Calculated properties

organosilicate glass (SiCOH) in porous form (methyl:Si = 2:3, cell formula Si27C18O45H54), one NO molecule, most favorable site in one cell, center to nearest glass atom 2.43 Å before insertion, shortest contact after insertion 2.72 Å for O–H, no thermal motion; r²SCAN+rVV10 (remark: the glass is a bond-switching model; the search can miss sites where the gas takes an electron or reacts); Bader charge q_mol of the molecule -0.01 e; proportion of the isolated molecule's spin that remains localised on it 0.97; bond length of the molecule 1.164 Å; maximum atomic displacement of the glass 0.34 Å; glass strain energy 0.02 eV
vitreous Hf2Si2O5N2, one N2 molecule, most favorable site in one cell, center to nearest glass atom 2.4 Å before insertion, shortest contact after insertion 2.51 Å for N–Hf, no thermal motion; r²SCAN+rVV10 (remark: a learned potential made the glass); Bader charge q_mol of the molecule -0.05 e; bond length of the molecule 1.113 Å; maximum atomic displacement of the glass 0.27 Å; glass strain energy 0.26 eV